First-principles data

| Formula | Symmetry | Case | Functional | Remark | Result |
|---|---|---|---|---|---|
| V_O near the GeO2/Ge(110) interface | - | layer: amorphous GeO2, distance from interface 1: 5.2 Å, bonded atoms: 2 Ge | HSE | one site in one model; one charge is only metastable; a charge may be bound only by the small cell; this method missed its lab check | total mass-weighted displacement, 0/-2 12.2 amu^½ Å |
| gaseous LaCl2(OEt) | - | name: dichloro(ethoxo)lanthanum | G0W0@ωB97X-D3(BJ)//ωB97X-D3(BJ) | not checked against measurements | EB of occupied level 13 (numbered from the HOMO, degenerate levels grouped) 23.3 eV; EB of occupied level 14 (numbered from the HOMO, degenerate levels grouped) 23.6 eV; EB of occupied level 15 (numbered from the HOMO, degenerate levels grouped) 26.4 eV; EB of occupied level 16 (numbered from the HOMO, degenerate levels grouped) 26.7 eV; EB of occupied level 17 (numbered from the HOMO, degenerate levels grouped) 26.9 eV; EB of occupied level 18 (numbered from the HOMO, degenerate levels grouped) 30.5 eV |
| borosilicate glass with four B to 15 Si (modelled as Si30B8O72) | - | reaction B-O + H2 → B-H + H-O of one molecule with one B-O bond, at one 1.36 Å bond picked as typical, with the attacked B bonded to 3 O, and the leaving O to 1 B and 1 Si at an angle of 125° to the bond, before the molecule comes | r²SCAN+rVV10 | the glass is a bond-switching model | Bader charge on the attacked B atom 2.42 e; Bader effective charge of the departing O atom -1.61 e |
| theta-Al2O3 | C2/m, no. 12 | N-for-O substitution (NO), O site with 4 Al ligands, mean bond length 1.93 Å, net spin moment 1 μB when the charge is 0 and 0 μB when it is -1, metastable geometry at charge 0 | HSE | such values missed their lab check | emission bandwidth at 0 K for electron capture by a center of charge 0 0.79 eV |
| gaseous MgF2 | - | name: magnesium difluoride | binary-encounter-Bethe (BEB) theory on G0W0 levels//ωB97X-D3(BJ) | this method missed its lab check | peak electron-impact total ionization cross section (TICS) 4.76 Å² |
| reaction Rh(EtCp)(chd)* → Rh(chd)* + (EtCp)* on Rh(211) | - | chd: 1,3-cyclohexadiene | harmonic transition-state theory on rev-vdW-DF2 | this method missed its lab check on barriers; an adsorbate's ring lies on the surface, and has nearly left its metal; DFT didn't follow the whole path; the saddle is mainly another motion than the bond's breaking | log10 of the forward rate constant in s⁻¹ at 200 °C 11.6; log10 of the forward rate constant in s⁻¹ at 300 °C 11.9; log10 of the forward rate constant in s⁻¹ at 400 °C 12.1 |
| the reaction SiI2OC(CH3)(CHC(CH3)(O))* → acac* + SiI2* on Ni/Si-terminated NiSi(010) (axes b < a < c) | - | acac: acetylacetonate | RPBE//rev-vdW-DF2 | the saddle has no imaginary mode on a rigid slab; the barrier may be too low, as DFT didn't follow the whole path; may include a sideways shift of the top layer, which this method favours | Ea from the adsorbed reactant 1.16 eV |
| fully strained Si0.5Ge0.5 on Si(001) | - | Ge atom (bonded to 3 Si at 2.40 to 2.69 Å and 1 Ge at 2.45 Å; 3.5 Å from the defect's centre; 4.7 Å into the Si0.5Ge0.5 from the interface) at a Ge vacancy (charge -2; 2.1 Å into the Si0.5Ge0.5 from the interface) in a stack | PBEsol ΔSCF on HSE06 geometries | atoms' shifts narrowly missed their lab check; one small model of the interface | ΔEB(Ge 2p) relative to the same atom in the defect-free system -0.74 eV; Ge 2p initial-state shift referenced to the same atom without the defect -0.65 eV; Ge 2p chemical shift due to final-state effects, relative to the same atom in the defect-free system -0.09 eV |
| vacancy-compensated Y-doped Pca2₁ ZrO2, Y on 12.5% of cation sites and vacancies on 3.12% of O sites | - | (001) film, 0% biaxial strain, one Zr28Y4O62 SQS | GGA-PBEsol | not checked against measurements; a more distorted form of the stress-free polar phase is lower | mean static k value at fixed strain 26.7; ε⊥ (static, normal to the film plane, fixed strain) 31.3; mean electronic dielectric constant 5.28; static k value along the long a-axis at fixed strain 21.8; ε22^S (static) 26.9; static dielectric tensor component ε33 at fixed strain, with 3 along the polar axis c 31.3 |
| the gas-phase dissociative electron attachment e⁻ + Pd(OH)(Me-amd) → Pd(OH)⁻ + Me-amd | - | Me-amd: N,N'-dimethylacetamidinato | PBE0-D3(BJ)//ωB97X-D3(BJ) | not checked against measurements | thermochemical threshold Eth(0 K) 1.48 eV |
| hydroxyl-covered wurtzite-type ZnO(0001) bearing 5.6 bridge-bonded OH groups per square nanometer | - | Cl atom (bonded to Zn of the surface) of reacted Si2Cl6 (split into Cl5Si2 (on O) and Cl (on Zn)), adsorption density 0.92 nm⁻² | PBEsol ΔSCF on r²SCAN+rVV10 geometries | its lab check passed, but had no case like this; the slab has an unscreened polarization field; the slab's own field lowers the top's lines by roughly 0.2 eV against the substrate's; other products may be lower | Cl 2p3/2 binding energy (referenced to the vacuum level of the adsorbate-free surface, calibrated to one measured line) 201.56 eV |
| diamond(001)-2×1, otherwise covered with H | - | reaction CH3* + H* → CH4(g) (recombinative desorption) at the two atoms of one dimer (C-CH3 and C-H), 1.01 nm² slab cell | r²SCAN+rVV10 | the saddle covers only part of the step | ZPE contribution to the activation energy -0.32 eV |
| reaction TiBr4* → TiBr3* + Br* on Al-terminated γ-TiAl(110) precovered with 8.8 CH3 per nm² | - | simulation cell of 1.37 nm² in the surface plane | harmonic transition-state theory on rev-vdW-DF2 | this method missed its lab check on clean surfaces' barriers; the surface itself rearranges; the layer rearranges into a lower form than its reference; counts from the reactant's rearranged layer; the top may be too high, as its layer is in a higher form than the reactant's; the search may have missed a lower arrangement of the layer; may include a further rebuilding of the surface; the layer is metastable; only an estimate, as no saddle converged; may be too fast, as any rise to the separated fragments isn't counted | log10 of the forward rate constant in s⁻¹ at 200 °C 1.4; log10 of the forward rate constant in s⁻¹ at 300 °C 3.3; log10 of the forward rate constant in s⁻¹ at 400 °C 4.5 |
| 6-cation-layer free-standing (0001) slab of hexagonal wurtzite GaN (P63mc) | - | 2×2 supercell, 1 OH⁻ adsorbed on the positive surface and as many H⁺ on the negative surface per 35 Å² cell | LDA on r²SCAN+rVV10 geometries | not checked against measurements; unsure, as the film's gap is nearly or fully closed in r2SCAN+rVV10; without spin, though a triplet is lower in r2SCAN+rVV10; includes the effect of the field from its faces' net charge; it may have no barrier to the lower form; only metastable | slab energy in excess of the bulk crystal and free H2O at 0 K, divided by the total area of both surfaces 2.109 J m-2; total energy referenced to the bulk P63mc wurtzite crystal and isolated H2O molecules (T = 0 K) 385.4 meV per cation; reaction energy relative to the bare film per pair of charges added to the surfaces, with uptake of H2O (negative if favorable) -4.885 eV |
| the gas-phase dissociative electron attachment e⁻ + B(NH2)(NHtBu)2 → B(NHtBu)2⁻ + NH2 | - | - | PBE0-D3(BJ)//ωB97X-D3(BJ) | not checked against measurements | thermochemical threshold Eth(0 K) 4.92 eV |
| (001)-oriented polar orthorhombic ZrO2 (space group Pca2_1) between short-circuited (110)-oriented molybdenum electrodes | - | 8 cation planes thick, bcc Mo strained to fit the film, abrupt single-domain model, polarization counted from cubic fluorite, with 1 O removed for each outermost cation at its top interface, at the bottom electrode | PBEsol on r²SCAN+rVV10 geometries | the same calculation in r2SCAN+rVV10 missed its lab check; includes any change in the interface's bonding | n-type Schottky barrier for P away from the electrode relative to P toward it -0.09 eV |
| reactant complex of the gas-phase oxidative addition Rh(acac) + H2S → RhH(acac)(SH) | - | triplet; acac: acetylacetonate | r²SCAN-D4//ωB97X-D3(BJ) | not checked against measurements; a ground state's spin is unsure | 298 K enthalpy referenced to the isolated reactants -125.2 kJ/mol |
| ferroelectric orthorhombic HfO2 | - | C-Ti pair (CO–TiHf), charge -1, spin 1/2, on the O site with 3 Hf at a mean 2.10 Å, about C1 symmetry, nucleus: O with 3 Hf at 2.04 to 2.13 Å, 2.92 Å from the atom with the most spin | DD-PBE0 on HSE06 geometries | this charge is never the stable one; the electron may be partly the host's own | isotropic ¹⁷O hyperfine constant A_iso -8.11 MHz; anisotropic ¹⁷O hyperfine coupling constant b (A∥ = a + 2b) -2.53 MHz; ¹⁷O quadrupole coupling constant 1.80 MHz; site spin magnetisation (Voronoi-cell integration) 0.016 electrons |
| B6 Nb5 | Cmmm, no. 65 | with lattice parameters ordered a < b | r²SCAN with spin–orbit coupling | not checked against measurements | square of the intraband plasma energy along the a axis 27.2 eV²; ħ²ω_p² (Drude, E ∥ b) 25.5 eV²; c-axis Drude plasma energy squared 22.5 eV² |
| 4H-SiC | P63mc | Ti on Si's site next to a vacancy of Si, on the hexagonal site of Si and the quasi-cubic site of Si, net spin 2 μB at charge 0 and 3 μB at charge -1, in a metastable form at charge 0 | HISS | the same atoms are lower as another defect; may be a broken-symmetry spin state; the spin is unsure; the pair isn't bound at some charges; such values missed their lab check | emission bandwidth at 0 K for electron capture by a center of charge 0 0.34 eV; spectral width of the emission at T = 0 K (h⁺ capture, initial q = -1) 0.38 eV |
| alpha-cristobalite SiO2 (101) surface carrying 4.9 × 10¹⁴ single silanols/cm² | - | band of the twist of CH2 bonded to C and O (the lower in wavenumber of 2 such; one mode per cell) at the reacting site after the step O-HfCl3* + glycol → O-HfCl2(OCH2CH2OH)* + HCl (earlier: HfCl4 binds at O-H and loses Cl as HCl), lateral cell size 1.6 nm² | GGA-PBEsol | not checked against measurements; another conformer than in r2SCAN+rVV10; the product may have lower forms | per-cell infrared absorption intensity for light polarized normal to the surface 0.2 km/mol |
| amorphous oxide with a metal composition of In:Ga:Zn = 3:2:1 | - | Zn atom (bonded to 5 O; 3.91 Å from the defect) at an O vacancy holding one H (charge -1; as H on metal; the missing O was bonded to 2 In, 1 Ga and 1 Zn; nearest metals Zn at 1.8 Å, Ga at 2.0 Å, In at 2.2 Å, In at 2.6 Å and In at 3.3 Å) | r²SCAN | such values missed their lab check; a learned potential made the glass; it may ionize in a larger cell; metals trap two of the electrons, and in HSE06 such forms are almost never as stable as charge +1; includes a lasting rearrangement of the glass | ⁶⁷Zn quadrupolar coupling constant C_Q -10.7 MHz; EFG tensor asymmetry 0.28 |
| reaction Ir(EtCp)(chd)* + O* → Ir(EtCp)* + cyclo[CH(O)CHCH2CH2CHCH]* on Ir(111) precovered with 5.0 O per nm² | - | 1.61 nm² cell, chd: 1,3-cyclohexadiene | r²SCAN+rVV10//rev-vdW-DF2 | the same calculation in rev-vdW-DF2 missed its lab check on clean surfaces' barriers; an adsorbed state may be short-lived; the barrier may be too high, as the path starts above the reactants' lowest state; a lower path, on which other bonds change too, may exist; the barrier may be too low, as DFT didn't follow the whole path; the path may rise further; only an estimate, as no saddle converged | activation barrier with respect to the separately adsorbed reactants 2.32 eV |
| amorphous indium-zinc oxide (2:1 In:Zn) | - | O atom (neighbours Zn at 2.04 Å (which has 4 O), In at 2.15 Å (6 O), In at 2.17 Å (5 O), In at 2.42 Å (6 O); 3.99 Å from the defect) at an O vacancy holding one H (charge +1; as H on metal; the missing O was bonded to 3 In; nearest metals In at 2.1 Å, In at 2.2 Å, In at 2.5 Å, Zn at 3.1 Å and Zn at 3.1 Å) | LAK on r²SCAN geometries | such values missed their lab check; a learned potential made the glass | nuclear quadrupole coupling constant C_Q of ¹⁷O 1.41 MHz; EFG tensor asymmetry 0.69 |
| the reaction SiCl4* → SiCl3* + Cl* on Si-terminated TaSi2(10-12) precovered with 3.9 N(CH3)2 per nm² | - | 1.53 nm² cell | optB88-vdW//rev-vdW-DF2 | the same calculation in rev-vdW-DF2 missed its lab check on clean surfaces' barriers; the barrier may be too low, as DFT didn't follow the whole path | Ea from the adsorbed reactant 1.16 eV; transition-state energy relative to the gas-phase reactant 0.62 eV |
| NbAs | I41md | free-standing 1.13 nm thick (112) film, 10 atomic layers, unlike faces with the top one Nb-terminated, with 3.2 H atoms/nm² adsorbed in an ordered layer on the top face, 300 K, current along [11-1] | r²SCAN | not checked against measurements; magnetic here, unlike the bulk, perhaps spuriously; functionals differ widely on its moments; very sensitive to the Fermi level | width-normalised Sharvin conductance GSh/W 0.928 G₀/nm; ballistic conductance per unit cross-sectional area 0.0635 ×10¹⁵ S/m²; (G_bal/A)/(G_bal/A)_bulk 2.14; fraction of bulk conductivity at the same constant scattering time 1.11; majority-spin fraction of the ballistic conductance 89 %; fraction of the adsorbate-free film's ballistic conductance along the same lattice direction 0.876 |
| antipolar orthorhombic (Pbca) ZrO2 with Sc on 9.38% of the cation sites and V on 9.38% of the cation sites | - | stress-free, one quasi-random Zr26Sc3V3O64 cell | HSE06 on r²SCAN+rVV10 geometries | not checked against measurements | relative energy with respect to the ferroelectric Pca2_1 phase 41.9 meV per formula unit |
| an interstitial N2 molecule in amorphous In-Ga-Zn oxide (In:Ga:Zn = 3:1:2) | - | at a site beside a void where it rests at charge 0 as an N2 molecule, with N bonded to no metal, and N bonded to no metal, Fermi level at the conduction band minimum, against N2 gas | HSE | a learned potential made the glass; not checked against measurements; without dispersion; one site in one model | E_form, charge state 0 0.15 eV |
| amorphous InGaZnO4 with 6.9 OH per nm² | - | reaction O-H* + ZrCl4 → O-ZrCl3* + HCl (first ligand exchange), 1.16 nm² cell | transition-state theory on HSE06-D3(BJ)//r²SCAN+rVV10 | r2SCAN+rVV10 missed its lab check on barriers; a higher saddle may lie on the way; one patch of a glass that a learned potential made; other bonds change too; the products lie above the transition state | log10 k for the surface reaction of the adsorbed reactant (k in s⁻¹, 100 °C) -4.3; log10 k for the surface reaction of the adsorbed reactant (k in s⁻¹, 200 °C) -0.6; log10 k for the surface reaction of the adsorbed reactant (k in s⁻¹, 300 °C) 1.8; log10 k for the surface reaction of the adsorbed reactant (k in s⁻¹, 400 °C) 3.5 |
| interstitial O near the interfaces of the Si(001)/SiO2/Hf0.5Zr0.5O2 stack | - | 0.6 Å into Si, measured from interface 1, the upper (001) Si face in contact with SiO2, 2 Si bonds (q = 0), 2 Si bonds (q = -2) | HISS | one site in one model; its rebonding leaves an atom further out short of a bond; the defect moves or rebonds away from this site; not converged with the cell's size; its depth differs with its charge; the same calculation in HSE06 missed its lab check | U_eff (q = -1) -1.08 eV |
| adsorbed Al(CH3)2 on the aluminum-terminated (110) surface of Al3Ti already bearing 3.6 N(CH3)2 per square nanometer | - | simulation cell of 1.4 nm² in the surface plane | RPBE//rev-vdW-DF2 | the same calculation in rev-vdW-DF2 missed its lab check on clean surfaces; the layer rearranges into a higher form than its reference, and a lower one may exist; an adsorbed state may be short-lived | ΔEf (vs. Al(s), CH4(g), H2(g)) 1.96 eV; adsorption energy relative to that on the clean surface (positive = destabilized) 0.91 eV |
| Si2Cl6 adsorbed on Si-terminated IrSi(011) (axes b < a < c) precovered with 3.8 PF3 per nm² | - | simulation cell of 1.57 nm² in the surface plane | RPBE//rev-vdW-DF2 | the same calculation in rev-vdW-DF2 missed its lab check on clean surfaces | surface binding energy of the adsorbate, Eb (negative if bound) 0.40 eV; adsorption energy relative to that on the clean surface (positive = destabilized) 0.00 eV |